{"compound": "monoclinic HfO2", "space_group": "P21/c", "system": "Sn on Hf's site, charge +1, spin 1/2, about C1 symmetry, nucleus: Hf with 7 O at 2.04 to 2.24 Å, 2.24 Å from the atom with the most spin", "method": "PBEsol on HSE06 geometries", "remark": "the isotropic part lacks core polarization", "isotropic component of the ¹⁷⁷Hf hyperfine tensor [MHz]": -9.89, "dipolar ¹⁷⁷Hf hyperfine coupling constant T (A∥ = a_iso + 2T) [MHz]": -0.34}